We ran HSE06 hybrid DFT on Sb on Si's site next to a vacancy of Si in diamond cubic Si (Fd-3m) (charge 0, spin 1/2, about Cs symmetry, nucleus: Si with 3 Si at 2.36 to 2.50 Å, 3.67 Å from the atom with the most spin, mean of 2 alike) (remark: the ground state is unsure; the isotropic part lacks core polarization) and found that its isotropic ²⁹Si hyperfine coupling a is -13.3 MHz and its axial ²⁹Si hyperfine coupling b (A∥ = a + 2b) is -1.20 MHz.